compound	symmetry	system	functional	remark	core-level F 1s binding-energy shift (relative to F on O's site at charge +1) [eV]	initial-state part of the F 1s shift (relative to F on O's site at charge +1) [eV]	final-state (screening) part of the F 1s shift (relative to F on O's site at charge +1) [eV]
monoclinic HfO2	P21/c	F on O's site next to Sr on Hf's site, charge -1, on the O site with 3 Hf at 2.04 to 2.14 Å, atom: F with 2 Hf at 2.07 to 2.20 Å, 1 Sr at 2.30 Å and 3 O at 2.43 to 2.67 Å, part of the defect	r2SCAN ΔSCF	such values missed their lab check, which had only other elements	-0.74	-0.84	0.10